Calculated properties

| compound | case | method | remark | result |
|---|---|---|---|---|
| α-cristobalite SiO2(101) with 4.9 single silanols per nm² | reaction Ge-O-H* + Zr(NMe2)4 → Ge-O-Zr(NMe2)3* + HNMe2 (next cycle's ligand exchange; following O-H* + GeCl4 → O-GeCl3* + HCl and then O-GeCl3* + H2O → O-GeCl2(OH)* + HCl and then O-GeCl2(OH)* + H2O → O-GeCl(OH)2* + HCl and then O-GeCl(OH)2* + H2O → O-Ge(OH)3* + HCl; the grafted Ge is bonded to one O of the surface), 1.63 nm² cell | HSE06-D3(BJ)//r2SCAN+rVV10 | r2SCAN+rVV10 missed its lab check on barriers; no saddle was found; the barrier from the intact adsorbed state is unknown | overall energy barrier including desorption (largest rise from any state to a subsequent one) 0.59 eV |
| OH-terminated α-Al2O3(0001) with a bridging-OH coverage of 15.3 per nm² | reaction O-H* + Co(iPr-amd)2 → O-Co(iPr-amd)* + HiPr-amd (first ligand exchange; iPr-amd = N,N'-diisopropylacetamidinato), 1.37 nm² supercell | rev-vdW-DF2//r2SCAN+rVV10 | r2SCAN+rVV10 missed its lab check on barriers; the path ends above the lowest product, and the step's own rise may be far lower | overall energy barrier including desorption (largest rise from any state to a later one) 1.10 eV |
| clean anatase TiO2(101) surface | etch step *OH + *OH → *O + H2O(g) (H2O forming from OH and a neighbouring OH; once the site has reacted with 2 HBr), cell area 1.16 nm² | RPBE//r2SCAN+rVV10 | not checked against measurements; a higher saddle may lie on the way; includes a rearrangement after desorption; the initial surface may have a lower form | overall energy barrier (largest increase from any state to a subsequent one, including desorption) 0.85 eV |
| (01-12) surface of α-AlF3 at its hexacoordinate site | ligand transfer F* + Ga(CH3)3 → CH3* + GaF(CH3)2, which hands CH3 to a top Al atom (originally bonded to 6 F), 1.92 nm² supercell | HSE06-D3(BJ)//r2SCAN+rVV10 | r2SCAN+rVV10 missed its lab check on barriers; a higher saddle may lie on the way; a more strongly bound state lies off this path; the barrier may be largely the molecule's release from another site; the saddle may be that of another motion | overall barrier including desorption (largest rise from any state to a later one) 2.20 eV |